First-principles data

| Formula | Symmetry | System | Theory | Remark | Result |
|---|---|---|---|---|---|
| trinickel aluminide (Ni3Al) | Fm-3m | - | DFT-PBEsol | - | mean magnitude of the group velocity on the Fermi surface 2.958 10⁵ m/s |
| Sn2Ru3Mn3 | P4mm | - | DFT (r2SCAN) | - | DOS within ~0.2 eV of E_F 0.825 states/eV per atom; spin polarization near E_F -14.46 %; largest atomic spin magnetic moment 3.353 Bohr magnetons |
| Mn12V2P7 | P-6 | - | DFT-PBE | - | unit-cell edge length a 9.045 Å; cell parameter along the c axis 3.518 Å |
| Sn2Si2CGe3 | Amm2 | - | DFT-PBE | - | DOS within ~0.2 eV of E_F 0.274 states/eV per atom |
| ordered Cd0.5Zn0.5O | P3m1 | - | DFT (LDA) | - | elastic tensor component C44 17.96 GPa; Poisson's ratio (Voigt–Reuss–Hill average) 0.411; v_L (polycrystal) 5.010 km s⁻¹; isotropic aggregate V_S 1.951 km s⁻¹; Debye temperature from elastic constants 277.0 K |
| ordered RuGe0.25Si0.75 | R3 | - | HSE06@PBE | doubtful: the step to a band edge, which was taken from another method's bands, may not hold here | calculated minimum direct band gap 0.414 eV |
| perovskite cesium calcium chloride | - | +3% equibiaxial strain in (110) | r2SCAN+rVV10 | - | atomic volume 32.1 Å3/atom |
| InLiCs2Cl6 | P4/mmm | +0.8% equibiaxial strain in (001) | MACE-MPA-0 (machine-learned potential) | - | strain energy E_s 0.500 meV atom⁻¹; direction-averaged in-plane stress σ_ip (positive for tension) 0.309 GPa |
| RuCoAl2 | I4/mmm | +1% uniaxial strain along [100] | MACE-MPA-0 (machine-learned potential) | - | strain energy E_s 1.169 meV atom⁻¹; axial stress under uniaxial loading (tensile positive) 2.962 GPa |
| TiCu2Au | F-43m | - | DFT-PBE | - | atomic volume 14.7 Å3/atom |
| BiLiSeTe | Pmn2_1 | - | GW (G0W0 from PBE) | - | calculated minimum direct band gap 1.395 eV |
| Hg2La | P6/mmm | -2% equibiaxial strain in (0001) | PET-OMat-S (machine-learned potential) | - | lowest zone-centre optic mode frequency (negative when imaginary) 33.05 cm⁻¹ |